DFT results

Ag8Te (#129)
functional: r²SCAN+rVV10
formation energy: 0.02 eV per atom

Bi5Ru2O12 (#12)
functional: DFT-r2SCAN
density: 8.73 g/cm³
energy above competing phases: 22 meV/atom
cohesive energy: 4.29 eV/atom

ZrSnSe3 (#11)
functional: rev-vdW-DF2
net magnetic moment: 0.00 μB per atom

(110)-oriented CuInHfS4 surface (#74)
functional: r²SCAN+rVV10
ionization potential: 5.68 eV

SrCu2Ga2 (#139)
functional: DFT-r2SCAN
net magnetic moment: 0.00 μB per atom

Ni3Rh2O6 (C2/m)
functional: r²SCAN+U
net magnetic moment: 0.00 μB per atom

Li6Nb2O7 (#2), H in an interstitial position (H_i)
functional: r²SCAN, against HSE06's band edges
defect's donor level, below the conduction-band bottom: 0.67 eV
defect's deepest level, from the nearer band edge: 0.62 eV
defect's acceptor level, above the valence-band top: 0.62 eV

Cu3GaS4 (#121)
functional: DFT-r2SCAN
net magnetic moment: 0.00 μB per atom

Pr4Ru3Rh12Hg9B8 (#65)
functional: DFT-r2SCAN
elongation of the equilibrium shape: 1.09
flatness of the equilibrium shape: 2.8
share of the equilibrium shape on its main form of face: 59 %
mean surface energy of the equilibrium shape: 0.78 J/m²
formation energy of a 5 nm particle: -0.350 eV per atom
sphericity of the equilibrium shape: 0.75

MgMo3F20 (P-1)
functional: r²SCAN+U+rVV10
shear modulus: 11 GPa
Young's modulus: 28 GPa

MgZr12Al3 (#187)
functional: DFT-r2SCAN
shear modulus: 43 GPa
Young's modulus: 112 GPa

CsThCuPo3 (#62)
functional: r²SCAN+rVV10
volume: 37.0 Å³ per atom

MgScTi2CN3 (#123)
functional: DFT-r2SCAN
net magnetic moment: 0.00 μB per atom

(001)-oriented Zn2PtO4 surface (#8)
functional: DFT-r2SCAN
remark: may be polar
surface energy: 1.62 J/m²

(102)-oriented Pt2CuAl surface (#123)
functional: DFT-r2SCAN
surface energy: 1.61 J/m²

Ba3La4Ge13 (#63)
functional: DFT-r2SCAN
volume: 26.1 Å³ per atom